DFT results

At the PBEsol ΔSCF on r2SCAN+rVV10 geometries level, a C atom (in C4H10AlO4; bonded to 2 O and 2 C) of the adsorbed product of the step O-AlMe(OiPr)* + O3 → O-AlMe(OCMe2-OOOH)* (earlier: AlMe2(OiPr) monomer binds at O-H and loses Me as CH4) on α-cristobalite SiO2 (101) with silanol number α_OH = 4.9 nm⁻² (single silanols) (coverage 0.61 × 10¹⁴ cm⁻²) (remark: not checked against measurements; the product may have lower forms) shows a chemical shift of the C 1s binding energy against C with H, O and 2 C neighbours in a free dimethylaluminium isopropoxide (DMAI) molecule of 1.33 eV.